r2SCAN predicts that an O atom (bonded to 2 In and 2 Zn; 3.64 Å from the defect) at interstitial H (charge +1; as a hydroxyl; nearest metals In at 2.6 Å, In at 2.7 Å, In at 2.8 Å, Ga at 2.8 Å and Zn at 2.9 Å) in amorphous InGaZnO4 cooled from the melt at 270 K/ps (remark: such values missed their lab check; a learned potential made the glass; includes a lasting rearrangement of the glass) has a quadrupole coupling C_Q of ¹⁷O of 3.18 MHz and a field-gradient asymmetry η of 0.59.